[LAK on r²SCAN geometries] melt-quenched amorphous InGaZnO4 (quench rate 3 K/ps), In atom (bonded to 6 O; to 5 O without the defect; 2.66 Å from the defect) at interstitial H (charge +1; as a hydroxyl; nearest metals Zn at 2.3 Å, In at 2.7 Å, In at 2.7 Å, In at 2.8 Å and Zn at 3.0 Å) (remark: such values missed their lab check, which had only other elements; a learned potential made the glass): ¹¹⁵In C_Q = 172 MHz